Computed values

* aqueous GeH3-SnH3 + HF2⁻ reaction (Ge–Sn cleavage, GeSn cluster model), direct reaction in 1 M etchant without forming an adduct, 3 extra explicit solvent waters: ωB97M-V/SMD//B3LYP-D4 (remark: this method missed its lab check; no saddle was found, so a constrained structure stands in for it) relative Gibbs free energy of TS1 (Ge-F bond making, Ge-Sn bond breaking, 25 °C, separated reactants = 0) 119.7 kJ mol⁻¹, Gibbs free energy of TS2 (Ge–O bond formation) relative to the separated reactants at 25 °C 119.2 kJ mol⁻¹
* water attack facilitated by H2SO4(aq) on the SiN_x model cluster Si(NHSiH3)2F-NHSiH3 with rupture of the Si–N bond, 3 additional explicit water molecules, 1 M preassociated etchant, associative pathway: ωB97M-V/SMD//B3LYP-D4 (remark: this method missed its lab check; no saddle was found, so a constrained structure stands in for it) G_rel of the 1st TS (forming Si–O bond, 25 °C, zero at separated reactants) 44.7 kJ mol⁻¹
* aqueous cleavage of the Si-F bond of SiF3-F by HO2⁻ (keeping its O-O bond), with 3 extra explicit water molecules and 1 M etchant, via an associative route: PBE0-D3(BJ)/SMD//B3LYP-D4 (remark: this method missed its lab check; no saddle was found, so a constrained structure stands in for it) G_rel of the 1st TS (forming Si–O bond, 25 °C, zero at separated reactants) 22.5 kJ mol⁻¹
* Si–H bond cleavage in Si(SiH3)2(OH)-H (Si cluster model) by H2O in aqueous solution, 3 additional explicit water molecules, pure water, associative mechanism: PBE0-D3(BJ)/SMD//B3LYP-D4 (remark: this method missed its lab check; in ωB97M-V/SMD it lies below a neighboring minimum, so is no barrier from that side) free energy of activation from the separated reactants to the first transition state at 25 °C (Si–O bond formation with 2 hydrogen transfers) 80.9 kJ mol⁻¹
* the aqueous cleavage of the Ge-Si bond of Ge(SiH3)(OH)2-SiH3 (a cluster model of SiGe) by HF, 3 further explicit waters, etchant at 1 mol/L, associative path: ωB97M-V/SMD//B3LYP-D4 (remark: this method missed its lab check; in ωB97M-V/SMD it lies below a neighboring minimum, so is no barrier from that side) free energy of activation from the separated reactants to the first transition state at 25 °C (Ge–F bond formation with 2 hydrogen transfers) 44.2 kJ mol⁻¹, Gibbs free energy of TS3 (2 H transfers) relative to the separated reactants at 25 °C 139.4 kJ mol⁻¹
* aqueous cleavage of the Si-O bond of Si(CH3)(OH)2-OSiH3 (a cluster model of a low-k organosilicate) by water (helped by H2PO4⁻), with 3 extra explicit water molecules and 1 M etchant, via an associative route: ωB97M-V/C-PCM//B3LYP-D4 (remark: this method missed its lab check; in ωB97M-V/SMD it lies below a neighboring minimum, so is no barrier from that side) ΔG at 25 °C from the separated reactants to the first transition state (Si–O bond formation with hydrogen transfer) 65.8 kJ mol⁻¹, ΔG_TS2 (Si-O breaking + H transfer, T = 25 °C, relative to the free reactants) 75.6 kJ mol⁻¹
* Ge-Si bond breaking by HF(aq) in SiGe modeled as a Ge(OH)3-SiH3 cluster, with 3 extra explicit water molecules and 1 M etchant, via an associative route: ωB97M-V/SMD//B3LYP-D4 (remark: this method missed its lab check; in ωB97M-V/SMD it lies below a neighboring minimum, so is no barrier from that side) free energy of activation from the separated reactants to the first transition state at 25 °C (Ge–F bond formation with 2 hydrogen transfers) 43.3 kJ mol⁻¹, ΔG of TS2 vs. separated reactants (Ge–Si cleavage, 25 °C) 167.7 kJ mol⁻¹, Gibbs free energy of TS3 (2 H transfers) relative to the separated reactants at 25 °C 168.2 kJ mol⁻¹
* reaction SiH2(OH)-SiF3 + H2O (Si-Si cleavage, aqueous, Si cluster model), 3 additional explicit water molecules, pure water, associative mechanism: ωB97M-V/C-PCM//B3LYP-D4 (remark: this method missed its lab check; in ωB97M-V/SMD it lies below a neighboring minimum, so is no barrier from that side; the vibrations don't confirm a saddle) G_rel of the 1st TS (forming Si–O bond, 25 °C, zero at separated reactants) 23.6 kJ mol⁻¹
* Si–H bond-breaking reaction of the model silicon cluster Si(SiH3)F2-H with OH⁻ in water, with 3 extra explicit water molecules and 1 M etchant, via an associative route: PBE0-D3(BJ)/SMD//B3LYP-D4 (remark: this method missed its lab check; no saddle was found, so a constrained structure stands in for it; in ωB97M-V/SMD it lies below a neighboring minimum, so is no barrier from that side) ΔG at 25 °C from the separated reactants to the first transition state (Si–O bond formation with hydrogen transfer) 33.3 kJ mol⁻¹
* the aqueous cleavage of the Si-Si bond of Si(SiH3)2F-SiH3 (a cluster model of silicon) by water, 3 further explicit waters, in pure water, associative path: r2SCAN-D4/SMD//B3LYP-D4 (remark: this method missed its lab check; in ωB97M-V/SMD it lies below a neighboring minimum, so is no barrier from that side) free energy of activation from the separated reactants to the first transition state at 25 °C (Si–O bond formation with 2 hydrogen transfers) 61.8 kJ mol⁻¹
* aqueous oxidation of the Si-Si bond of Si(OSiH3)2(SiH3)-SiH3 (a cluster model of silicon under its native oxide) by HO2⁻, 1 M etchant, +3 explicit H2O, multi-step oxidation: r2SCAN-D4/SMD//B3LYP-D4 (remark: this method missed its lab check; no saddle was found, so a constrained structure stands in for it) G_rel of the 1st TS (forming Si–O bond, 25 °C, zero at separated reactants) 22.5 kJ mol⁻¹
* aqueous Ge(SiH3)2(OH)-SiH3 + OH⁻ reaction (Ge–Si cleavage, SiGe cluster model), direct reaction in 1 M etchant without forming an adduct, 3 extra explicit solvent waters: r2SCAN-D4/SMD//B3LYP-D4 (remark: this method missed its lab check; no saddle was found, so a constrained structure stands in for it) first-step Gibbs energy barrier relative to the infinitely separated reactants (Ge–O bond making, Ge–Si bond breaking and H transfer, 25 °C) 90.1 kJ mol⁻¹
* aqueous oxidation of the Si-As bond of Si(OH)3-AsH2 (a cluster model of arsenic-doped silicon) by H2O2, 1 M etchant, +3 explicit H2O, multi-step oxidation: r2SCAN-D4/SMD//B3LYP-D4 (remark: this method missed its lab check; in ωB97M-V/SMD it lies below a neighboring minimum, so is no barrier from that side) ΔG at 25 °C from the separated reactants to the first transition state (Si–O bond formation with hydrogen transfer) 57.4 kJ mol⁻¹, TS2 free energy referenced to the free reactants (H-transfer step, T = 25 °C) 51.9 kJ mol⁻¹
* aqueous-phase Si–O bond scission in the SiO2 cluster model Si(OSiH3)F2-OSiH3 by HO2⁻ without O–O cleavage in the anion, with 3 extra explicit water molecules and 1 M etchant, via an associative route: r2SCAN-D4/SMD//B3LYP-D4 (remark: this method missed its lab check; no saddle was found, so a constrained structure stands in for it) G_rel of the 1st TS (forming Si–O bond, 25 °C, zero at separated reactants) 25.7 kJ mol⁻¹
* H2O2-mediated Si–Si oxidation in water at the SiHF-Si edge unit of a Si(100) cluster model (ten-atom Si cage, dangling bonds saturated with hydrogen), 1 M etchant, +3 explicit H2O, multi-step oxidation: ωB97M-V/SMD//B3LYP-D4 (remark: this method missed its lab check; in ωB97M-V/SMD it lies below a neighboring minimum, so is no barrier from that side) ΔG at 25 °C from the separated reactants to the first transition state (Si–O bond formation with hydrogen transfer) 37.2 kJ mol⁻¹
* wet-etch step in which aqueous HF and H3O⁺ together break the Si-N bond of SiH2(NH2)-NHSiH3 (a cluster representing high-hydrogen-content nitride or polysilazane), 3 additional explicit water molecules, 1 M preassociated etchant, associative pathway: DLPNO-CCSD(T)/CBS//B3LYP-D4 plus ωB97M-V/SMD solvation (remark: this method missed its lab check; no saddle was found, so a constrained structure stands in for it) G_rel of the 1st TS (forming Si–O bond, 25 °C, zero at separated reactants) -14.4 kJ mol⁻¹, Gibbs free energy of the fifth transition state (Si–N bond cleavage) relative to the separated reactants at 25 °C -73.6 kJ mol⁻¹